Computed values

harmonic transition-state theory on optB88-vdW//rev-vdW-DF2 run on elementary step NH* → H* + N* on NH/Mo(110) (12.5 NH nm⁻² preadsorbed), in-plane cell area 1.12 nm² (remark: the same calculation in rev-vdW-DF2 missed its lab check on clean surfaces' barriers; the layer rearranges into a higher form than its reference, and a lower one may exist) finished: log10(k1/s⁻¹), forward step, T = 200 °C = -0.4, log10(k1/s⁻¹), forward step, T = 300 °C = 2.0, log10(k1/s⁻¹), forward step, T = 400 °C = 3.7
harmonic transition-state theory on rev-vdW-DF2 run on reaction Cu(dmap)2* → Cu(CH3N(CH3)CH2CH(CH2)O)(dmap)* + H* on Al-terminated θ-CuAl2(001) precovered with 21.9 Cu per nm², 1.83 nm² cell, dmap: 1-dimethylamino-2-propoxide (remark: this method missed its lab check on clean surfaces' barriers; the surface itself rearranges; a bond is so stretched that an adsorbate may be little more than its pieces; the layer has a lower arrangement that the search missed; the barrier may be far too high, as the path may not begin at the reactant's lowest pose; the layer rearranges into a lower form than its reference; the layer is metastable; may be too fast, as any rise to the separated fragments isn't counted) finished: log10(k1/s⁻¹), forward step, T = 200 °C = -6.0, log10(k1/s⁻¹), forward step, T = 300 °C = -2.7, log10(k1/s⁻¹), forward step, T = 400 °C = -0.4
harmonic transition-state theory on RPBE//rev-vdW-DF2 run on CH₃N(CH₂)CHC(CH₂)O* → CH₃NCHC(CH₂)O* + CH₂* on Ni-terminated δ-Ni₂Si(100) (lattice parameters b < a < c) finished: log10(k1/s⁻¹), forward step, T = 200 °C = 1.6, log10(k1/s⁻¹), forward step, T = 300 °C = 3.7, log10(k1/s⁻¹), forward step, T = 400 °C = 5.1, log10(k_rev/s⁻¹) at 300 °C, per site at unit coverages = 2.2
harmonic transition-state theory on optB88-vdW//rev-vdW-DF2 run on loss of one H atom from adsorbed CH₃C(CH₃)OH to the Ir(111) surface, leaving CH₃C(CH₂)OH* and H* (remark: the same calculation in rev-vdW-DF2 missed its lab check on barriers) finished: log10(k1/s⁻¹), forward step, T = 200 °C = 7.6, log10(k1/s⁻¹), forward step, T = 300 °C = 8.5, log10(k1/s⁻¹), forward step, T = 400 °C = 9.1, log10(k_rev/s⁻¹) at 300 °C, per site at unit coverages = 5.7
harmonic transition-state theory on r2SCAN+rVV10//rev-vdW-DF2 run on the reaction PhEt* + O* → cyclo[C(CHCH3)CHCHCHCHCH]* + OH* on Ru(0001), PhEt: ethylbenzene (remark: the same calculation in rev-vdW-DF2 missed its lab check on barriers; a lower path, on which other bonds change too, may exist) finished: log10(kf/s⁻¹) at 200 °C, per site at unit coverages = -2.7, log10(kf/s⁻¹) at 300 °C, per site at unit coverages = 0.0, log10(kf/s⁻¹) at 400 °C, per site at unit coverages = 1.9, log10(k_rev/s⁻¹) at 300 °C, per site at unit coverages = 0.9
harmonic transition-state theory on r2SCAN+rVV10//rev-vdW-DF2 run on reaction Al(CH3CH(CH3)O)(N(CH3)2)* → Al(N(CH3)2)* + CH3CH(CH3)O* on Al-terminated γ-TiAl(110) (remark: the same calculation in rev-vdW-DF2 missed its lab check on barriers; the slab's lower magnetic state isn't used) finished: log10(k1/s⁻¹), forward step, T = 200 °C = 3.4, log10(k1/s⁻¹), forward step, T = 300 °C = 5.2, log10(k1/s⁻¹), forward step, T = 400 °C = 6.4, log10(k_rev/s⁻¹) at 300 °C, per site at unit coverages = 10.2
harmonic transition-state theory on RPBE//rev-vdW-DF2 run on the reaction MoO2Cl* → MoOCl* + O* on Mo/N-terminated β-Mo2N(001) finished: log10(k1/s⁻¹), forward step, T = 200 °C = 2.4, log10(k1/s⁻¹), forward step, T = 300 °C = 4.3, log10(k1/s⁻¹), forward step, T = 400 °C = 5.6, log10(k_rev/s⁻¹) at 300 °C, per site at unit coverages = 7.5
harmonic transition-state theory on rev-vdW-DF2 run on the reaction Ti(NH2)I* + H* → Ti(NH2)* + HI* on N/Ti-terminated TiN(100) (remark: this method missed its lab check on barriers; no saddle, and the path may rise further) finished: log10(kf/s⁻¹) at 200 °C, per site at unit coverages = -14.5, log10(kf/s⁻¹) at 300 °C, per site at unit coverages = -9.4, log10(kf/s⁻¹) at 400 °C, per site at unit coverages = -5.9, log10(k_rev/s⁻¹) at 300 °C, per site at unit coverages = 13.1